r²SCAN+rVV10 run on amorphous Ge7Sb31Se62 (remark: a learned potential made the glass; this method failed its lab check; its conductivities tend to be low) finished: Allen-Feldman thermal conductivity (600 K) = 0.165 W/(m K)
r²SCAN+rVV10 run on amorphous Al0.6Zr0.4O1.7 (remark: a learned potential made the glass; this method failed its lab check; its conductivities tend to be low) finished: Allen-Feldman thermal conductivity (600 K) = 1.39 W/(m K)
r²SCAN+rVV10 run on amorphous Si0.36Al0.35Ti0.22P0.07O1.86 (remark: a learned potential made the glass; this method failed its lab check; its conductivities tend to be low) finished: Allen-Feldman thermal conductivity (100 K) = 0.457 W/(m K), Allen-Feldman thermal conductivity (150 K) = 0.645 W/(m K), Allen-Feldman thermal conductivity (200 K) = 0.778 W/(m K), Allen-Feldman thermal conductivity (250 K) = 0.874 W/(m K), Allen-Feldman thermal conductivity (400 K) = 1.04 W/(m K), Allen-Feldman thermal conductivity (500 K) = 1.10 W/(m K)
r²SCAN+rVV10 run on amorphous As21Si15Te64 (remark: a learned potential made the glass; this method failed its lab check; its conductivities tend to be low) finished: Allen-Feldman thermal conductivity (100 K) = 0.108 W/(m K), Allen-Feldman thermal conductivity (150 K) = 0.112 W/(m K), Allen-Feldman thermal conductivity (200 K) = 0.113 W/(m K), Allen-Feldman thermal conductivity (250 K) = 0.114 W/(m K), Allen-Feldman thermal conductivity (400 K) = 0.115 W/(m K), Allen-Feldman thermal conductivity (500 K) = 0.115 W/(m K)
r²SCAN+rVV10 run on amorphous Ge12S53Sb22Se13 (remark: a learned potential made the glass; this method failed its lab check; its conductivities tend to be low) finished: Allen-Feldman thermal conductivity (600 K) = 0.166 W/(m K)
r²SCAN+rVV10 run on amorphous Hf0.47Ti0.29Lu0.24O1.88 (remark: a learned potential made the glass; this method failed its lab check; its conductivities tend to be low) finished: Allen-Feldman thermal conductivity (100 K) = 0.398 W/(m K), Allen-Feldman thermal conductivity (150 K) = 0.556 W/(m K), Allen-Feldman thermal conductivity (200 K) = 0.678 W/(m K), Allen-Feldman thermal conductivity (250 K) = 0.767 W/(m K), Allen-Feldman thermal conductivity (400 K) = 0.914 W/(m K), Allen-Feldman thermal conductivity (500 K) = 0.960 W/(m K)
r²SCAN+rVV10 run on amorphous As12Ge30Sb13Te45 (remark: a learned potential made the glass; this method failed its lab check; its conductivities tend to be low) finished: Allen-Feldman thermal conductivity (100 K) = 0.142 W/(m K), Allen-Feldman thermal conductivity (150 K) = 0.148 W/(m K), Allen-Feldman thermal conductivity (200 K) = 0.151 W/(m K), Allen-Feldman thermal conductivity (250 K) = 0.152 W/(m K), Allen-Feldman thermal conductivity (400 K) = 0.153 W/(m K), Allen-Feldman thermal conductivity (500 K) = 0.154 W/(m K)
r²SCAN+rVV10 run on amorphous Zr0.48Ti0.21Ga0.16Al0.15O1.845 (remark: a learned potential made the glass; this method failed its lab check; its conductivities tend to be low) finished: Allen-Feldman thermal conductivity (100 K) = 0.482 W/(m K), Allen-Feldman thermal conductivity (150 K) = 0.702 W/(m K), Allen-Feldman thermal conductivity (200 K) = 0.862 W/(m K), Allen-Feldman thermal conductivity (250 K) = 0.976 W/(m K), Allen-Feldman thermal conductivity (400 K) = 1.16 W/(m K), Allen-Feldman thermal conductivity (500 K) = 1.22 W/(m K)
r²SCAN+rVV10 run on amorphous As12Ge8S80 (remark: a learned potential made the glass; this method failed its lab check; its conductivities tend to be low) finished: Allen-Feldman thermal conductivity (600 K) = 0.161 W/(m K)
r²SCAN+rVV10 run on amorphous Sb16Te57S27 (remark: a learned potential made the glass; this method failed its lab check; its conductivities tend to be low) finished: Allen-Feldman thermal conductivity (600 K) = 0.141 W/(m K)
r²SCAN+rVV10 run on amorphous In0.56Sn0.2Mg0.19Si0.05O1.53 (remark: a learned potential made the glass; this method failed its lab check; its conductivities tend to be low) finished: Allen-Feldman thermal conductivity (600 K) = 0.878 W/(m K)
r²SCAN+rVV10 run on amorphous Al0.39Zr0.39Ga0.17Ti0.05O1.72 (remark: a learned potential made the glass; this method failed its lab check; its conductivities tend to be low) finished: Allen-Feldman thermal conductivity (600 K) = 1.26 W/(m K)
r²SCAN+rVV10 run on amorphous Pb0.1Te0.9O1.9 (remark: a learned potential made the glass; this method failed its lab check; its conductivities tend to be low) finished: Allen-Feldman thermal conductivity (100 K) = 0.280 W/(m K), Allen-Feldman thermal conductivity (150 K) = 0.360 W/(m K), Allen-Feldman thermal conductivity (200 K) = 0.416 W/(m K), Allen-Feldman thermal conductivity (250 K) = 0.456 W/(m K), Allen-Feldman thermal conductivity (400 K) = 0.522 W/(m K), Allen-Feldman thermal conductivity (500 K) = 0.543 W/(m K)
r²SCAN+rVV10 run on amorphous Si0.63Ge0.27Na0.1O1.85 (remark: a learned potential made the glass; this method failed its lab check; its conductivities tend to be low) finished: Allen-Feldman thermal conductivity (100 K) = 0.407 W/(m K), Allen-Feldman thermal conductivity (150 K) = 0.538 W/(m K), Allen-Feldman thermal conductivity (200 K) = 0.622 W/(m K), Allen-Feldman thermal conductivity (250 K) = 0.680 W/(m K), Allen-Feldman thermal conductivity (400 K) = 0.784 W/(m K), Allen-Feldman thermal conductivity (500 K) = 0.822 W/(m K)
r²SCAN+rVV10 run on amorphous O0.625Al0.25Ti0.125 (remark: a learned potential made the glass; this method failed its lab check; its conductivities tend to be low) finished: Allen-Feldman thermal conductivity (600 K) = 1.70 W/(m K)
r²SCAN+rVV10 run on amorphous Ge40Sb26Se20Te14 (remark: a learned potential made the glass; this method failed its lab check; its conductivities tend to be low) finished: Allen-Feldman thermal conductivity (600 K) = 0.172 W/(m K)
r²SCAN+rVV10 run on amorphous Sb27As17Te50Se6 (remark: a learned potential made the glass; this method failed its lab check; its conductivities tend to be low) finished: Allen-Feldman thermal conductivity (100 K) = 0.147 W/(m K), Allen-Feldman thermal conductivity (150 K) = 0.153 W/(m K), Allen-Feldman thermal conductivity (200 K) = 0.155 W/(m K), Allen-Feldman thermal conductivity (250 K) = 0.156 W/(m K), Allen-Feldman thermal conductivity (400 K) = 0.157 W/(m K), Allen-Feldman thermal conductivity (500 K) = 0.157 W/(m K)
r²SCAN+rVV10 run on amorphous Al0.51Si0.25Zr0.24O1.745 (remark: a learned potential made the glass; this method failed its lab check; its conductivities tend to be low) finished: Allen-Feldman thermal conductivity (100 K) = 0.443 W/(m K), Allen-Feldman thermal conductivity (150 K) = 0.656 W/(m K), Allen-Feldman thermal conductivity (200 K) = 0.815 W/(m K), Allen-Feldman thermal conductivity (250 K) = 0.930 W/(m K), Allen-Feldman thermal conductivity (400 K) = 1.13 W/(m K), Allen-Feldman thermal conductivity (500 K) = 1.19 W/(m K)
r²SCAN+rVV10 run on amorphous La40Zr31Ti29 oxide (remark: a learned potential made the glass; this method failed its lab check; its conductivities tend to be low) finished: Allen-Feldman thermal conductivity (100 K) = 0.421 W/(m K), Allen-Feldman thermal conductivity (150 K) = 0.585 W/(m K), Allen-Feldman thermal conductivity (200 K) = 0.704 W/(m K), Allen-Feldman thermal conductivity (250 K) = 0.788 W/(m K), Allen-Feldman thermal conductivity (400 K) = 0.919 W/(m K), Allen-Feldman thermal conductivity (500 K) = 0.959 W/(m K)
r²SCAN+rVV10 run on amorphous Hf0.68Zr0.23Al0.09O1.955 (remark: a learned potential made the glass; this method failed its lab check; its conductivities tend to be low) finished: Allen-Feldman thermal conductivity (100 K) = 0.396 W/(m K), Allen-Feldman thermal conductivity (150 K) = 0.564 W/(m K), Allen-Feldman thermal conductivity (200 K) = 0.693 W/(m K), Allen-Feldman thermal conductivity (250 K) = 0.788 W/(m K), Allen-Feldman thermal conductivity (400 K) = 0.942 W/(m K), Allen-Feldman thermal conductivity (500 K) = 0.990 W/(m K)
r²SCAN+rVV10 run on amorphous Ge25In16Sb11Se48 (remark: a learned potential made the glass; this method failed its lab check; its conductivities tend to be low) finished: Allen-Feldman thermal conductivity (600 K) = 0.200 W/(m K)
r²SCAN+rVV10 run on amorphous Ga29Ge38Se33 (remark: a learned potential made the glass; this method failed its lab check; its conductivities tend to be low) finished: Allen-Feldman thermal conductivity (600 K) = 0.307 W/(m K)
r²SCAN+rVV10 run on amorphous Zr0.48Si0.26Hf0.17La0.09O1.955 (remark: a learned potential made the glass; this method failed its lab check; its conductivities tend to be low) finished: Allen-Feldman thermal conductivity (600 K) = 0.946 W/(m K)
r²SCAN+rVV10 run on amorphous As22Ga18S60 (remark: a learned potential made the glass; this method failed its lab check; its conductivities tend to be low) finished: Allen-Feldman thermal conductivity (600 K) = 0.239 W/(m K)